Simulation summary

| crystal | case | theory | remark | result |
|---|---|---|---|---|
| CH3CH(CH2)CH3 detachment step on Al–Ru-terminated RuAl(110) (Al(CH3CH(CH2)CH3)2(acac)* → Al(CH3CH(CH2)CH3)(acac)* + CH3CH(CH2)CH3*) | acac: acetylacetonate | rev-vdW-DF2 | - | Al-C distance in the transition state (breaking bond) 2.35 Å; magnitude of the transition state's imaginary frequency (rigid slab) 67 cm-1; net Bader charge on the adsorbate in the transition state -0.81 e; zero-point correction to the forward barrier 0.08 eV |
| the reaction AlH(CH3)2* → AlH(CH3)* + CH3* on Al/Co-terminated CoAl(110) precovered with 3.3 CH2CHCH2 per nm² | 0.91 nm² cell | rev-vdW-DF2 | the saddle has no imaginary mode on a rigid slab; the barrier may be too low, as DFT didn't follow the whole path | Al-C distance in the transition state (breaking bond) 2.86 Å; net Bader charge on the adsorbate in the transition state 0.01 e; zero-point correction to the forward barrier -0.01 eV |
| dissociation of adsorbed AlH(CH3)2 into adsorbed AlH(CH3) and CH3 on mixed Al/Rh-terminated RhAl(110) precovered with 15.8 aluminum atoms per nm² | 1.01 nm² cell | rev-vdW-DF2 | the surface itself rearranges | Al-C distance in the transition state (breaking bond) 2.68 Å; magnitude of the transition state's imaginary frequency (rigid slab) 106 cm-1; net Bader charge on the adsorbate in the transition state -1.22 e; zero-point correction to the forward barrier -0.02 eV |
| decomposition of surface-bound Al(CH2CHCH2)(CH3)2 to surface-bound Al(CH3)2 and CH2CHCH2 on aluminum-terminated Ni2Al3(10-11) | - | rev-vdW-DF2 | - | Al-C distance in the transition state (breaking bond) 2.98 Å; magnitude of the transition state's imaginary frequency (rigid slab) 51 cm-1; net Bader charge on the adsorbate in the transition state -1.72 e; zero-point correction to the forward barrier -0.03 eV |
| reaction Al(C2H5)* + H* → Al* + C2H6* on Al/Cu-terminated η2-CuAl(001) (axes b < c < a) | - | rev-vdW-DF2 | - | Al-C distance in the transition state (breaking bond) 2.26 Å; C-H distance in the transition state (forming bond) 1.53 Å; magnitude of the transition state's imaginary frequency (rigid slab) 1290 cm-1; net Bader charge on the adsorbate in the transition state -0.33 e; zero-point correction to the forward barrier -0.02 eV |
| Al(C2H5)3Br* + ZrBr3* → Al(C2H5)2Br* + Zr(C2H5)Br3* on the Al-terminated (110) surface of D0₂₃ ZrAl3 | - | rev-vdW-DF2 | - | Al-C distance in the transition state (breaking bond) 2.18 Å; C-Zr distance in the transition state (forming bond) 3.71 Å; magnitude of the transition state's imaginary frequency (rigid slab) 254 cm-1; net Bader charge on the adsorbate in the transition state -1.34 e; zero-point correction to the forward barrier 0.00 eV |
| Al(C2H5)3* → Al(C2H5)2* + C2H5* step on a mixed Al/Ir-terminated IrAl(110) slab carrying 2.9 co-adsorbed PF3 per nm² | 1.02 nm² cell | rev-vdW-DF2 | the barrier may be far too high, as the path may not begin at the reactant's lowest pose; the saddle has no imaginary mode on a rigid slab | Al-C distance in the transition state (breaking bond) 2.11 Å; net Bader charge on the adsorbate in the transition state 0.27 e; zero-point correction to the forward barrier -0.03 eV |
| reaction Al(hfac)(CH3)2* → Al(hfac)(CH3)* + CH3* on Rh(111) | hfac: hexafluoroacetylacetonate | rev-vdW-DF2 | - | Al-C distance in the transition state (breaking bond) 3.05 Å; magnitude of the transition state's imaginary frequency (rigid slab) 43 cm-1; net Bader charge on the adsorbate in the transition state -0.27 e; zero-point correction to the forward barrier -0.02 eV |